Calculated properties

Compound, Symmetry, Functional, Remark, Result
VZrS3Se, Cm, MACE-MPA-0 (machine-learned potential), doubtful: it includes the strain energy of another functional's geometry, formation energy from the elements -1.08 eV atom⁻¹
InAl7N8, "P3m1, #156", PBEsol, without LO-TO splitting, maximum zone-center phonon frequency (no LO-TO splitting) 851 cm⁻¹
CuCOBr, Pmn21, r²SCAN+D3(BJ), -, cell volume per atom 19.5 Å³/atom
In2GaPAs2, Imm2, evGW0@r²SCAN, -, calculated E_gap 0.89 eV